Within PBEsol, NaAgLi2H8N4 [C2] (+3.6% uniaxial strain along [001]) is found to have a mean transverse strain of -1.036 %.
tetragonal VTi3O8 [P-4m2, #115] ([001] axis strained uniaxially by -3%) was studied in PBE, where its mean transverse strain equals 0.836 %.